WTe2, sheet, two layers, turned 180°, Te over W by HSE06@PBE → ionization energy 4.6 eV